Relaxed structures from a DFT study of a free-standing 0.61 nm diameter [111] nanowire of HfN (Fm-3m); 20 atoms per repeat

They can include metastable forms, forms that only their symmetry keeps from distorting, and reference structures, such as a clean host or a free molecule. Many lattices were held, and may come from another functional.

A wire (10 Hf and 10 N atoms), relaxed in PBEsol:
20
Lattice="7.8055 0 0 0 16.5 0 0 -8.25 14.2894" pbc="T F F"
Hf 4.784 4.208 4.785
Hf 7.651 4.998 4.911
N 3.48 5.595 5.164
N 0.825 3.379 5.37
N 4.1 2.945 6.219
N 6.001 5.277 6.177
N 0.881 6.019 6.347
Hf 2.281 4.484 6.546
Hf 0.614 1.901 6.692
Hf 4.401 6.564 6.69
Hf 3.4 1.686 7.599
Hf 7.186 6.349 7.597
Hf 5.519 3.766 7.744
N 6.92 2.231 7.942
N 1.799 2.972 8.112
N 3.7 5.306 8.071
N 6.975 4.871 8.92
N 4.32 2.655 9.125
Hf 0.149 3.252 9.378
Hf 3.016 4.042 9.504

A wire (10 Hf and 10 N atoms), relaxed in PBEsol:
20
Lattice="7.8055 0 0 0 16.5 0 0 -8.25 14.2894" pbc="T F F"
N 1.07 3.847 4.887
Hf 7.704 5.42 4.901
Hf 5.071 3.63 4.979
N 4.08 5.343 5.036
Hf 2.445 4.661 6.217
Hf 0 2.742 6.347
N 1.07 6.219 6.257
N 3.903 2.81 6.385
N 6.462 4.545 6.417
Hf 5.071 6.248 6.491
Hf 2.735 2.002 7.799
N 1.344 3.705 7.872
N 3.903 5.44 7.904
Hf 0 5.508 7.943
N 6.735 2.031 8.033
Hf 5.36 3.589 8.073
N 3.726 2.907 9.254
Hf 2.735 4.62 9.31
Hf 0.102 2.83 9.389
N 6.735 4.403 9.403

A wire (10 Hf and 10 N atoms), relaxed in r2SCAN:
20
Lattice="7.8055 0 0 0 16.5 0 0 -8.25 14.2894" pbc="T F F"
Hf 4.781 4.2 4.773
Hf 7.641 5.002 4.886
N 3.491 5.601 5.155
N 0.823 3.389 5.358
N 4.114 2.929 6.219
N 6.001 5.248 6.19
N 0.87 6.034 6.335
Hf 2.27 4.508 6.527
Hf 0.608 1.901 6.681
Hf 4.407 6.574 6.69
Hf 3.393 1.676 7.599
Hf 7.192 6.348 7.608
Hf 5.531 3.742 7.762
N 6.93 2.216 7.954
N 1.799 3.002 8.1
N 3.686 5.321 8.07
N 6.977 4.861 8.931
N 4.309 2.649 9.135
Hf 0.16 3.248 9.403
Hf 3.019 4.05 9.517

A wire (10 Hf and 10 N atoms, net moment 2 μB), relaxed in r2SCAN:
20
Lattice="7.8055 0 0 0 16.5 0 0 -8.25 14.2894" pbc="T F F"
Hf 4.788 4.211 4.777
Hf 7.659 5.003 4.9
N 3.481 5.598 5.146
N 0.82 3.379 5.366
N 4.096 2.947 6.212
N 6.002 5.277 6.175
N 0.88 6.031 6.345
Hf 2.284 4.493 6.54
Hf 0.626 1.895 6.697
Hf 4.396 6.573 6.68
Hf 3.409 1.685 7.614
Hf 7.184 6.351 7.599
Hf 5.515 3.749 7.757
N 6.913 2.212 7.931
N 1.798 2.973 8.119
N 3.704 5.318 8.077
N 6.979 4.866 8.922
N 4.325 2.666 9.155
Hf 0.139 3.232 9.377
Hf 3.006 4.042 9.504
